Simulation summary

Crystal	Symmetry	Case	Method	Remark	Result	measured
Ni4SnSiO8	F-43m, #216	at 2 GPa	DD-r2SCANH	-	largest spin moment on one atom 1.711 μB	-
ZnV2O6	C2	-	DFT-PBEsol	-	energy of formation -2.17 eV per atom	-
Rb4Br2IClF4	Amm2, #38	same cell size and shape as Cs4Br2IClF4	DFT (LDA)	-	calculated band gap 1.95 eV	-
stannite Cu2ZnGeS4	I-42m	-	DFT-r2SCAN	-	density 4.409 g/cm³; mean distance to the nearest neighbour 2.274 Å; lattice constant a 5.281 Å; lattice constant c 10.62 Å; mean distance from the Ge site to its 4 nearest neighbours 2.256 Å	density 4.354 g/cm³ (stannite, 300 K, X-ray), a = 5.342, c = 10.513 Å (stannite, 300 K)
chalcopyrite copper aluminum ditelluride	-	(001) plane strained biaxially by -1.6%	optB86b-vdW+U	-	calculated smallest direct gap 1.490 eV	unstrained CuAlTe2 (I-42d): band gap 2.06 eV
YRhPO	P4/nmm, #129	-	rSCAN	-	density of states within about 0.2 eV of the Fermi level 0.488 states/eV per atom	-
HfTiMo2	P4/mmm, #123	-	DFT-HSE06	-	energy of formation 0.11 eV per atom	-
ZnIn3PTe4	P1, #1	-	PET-OMat-S+D3(BJ) (machine-learned potential)	without LO-TO splitting	top optical phonon 320 cm⁻¹	-